Computed values

We ran DFT-PBEsol on SrLaCuO4 (Cmmm) (-2.4% biaxial strain in the (001) plane) and found that its mean atomic volume is 13 Å3/atom.
As measured, WO3 (P21/c) has a band gap of 2.6 eV (n-type). When gamma-WO3 (at a pressure of 2 GPa) is calculated with optB88-vdW, the calculated Eg is 1.6 eV.